Task: estimate the r²SCAN on HSE06 geometries result for a substitutional silicon impurity at the boron site in h-boron nitride (space group P6_3/mmc, No. 194) (at the measured lattice, charge 0, spin 1/2, about C3v symmetry, nucleus: B with 3 N at 1.45 Å, 3.28 Å from the atom with the most spin, mean of 3 alike) (remark: in a test radical the isotropic part was over 25% off the all-electron value).
Answer: ¹¹B isotropic HFCC -1.27 MHz and ¹¹B anisotropic hyperfine constant b (A∥ = a + 2b) 0.98 MHz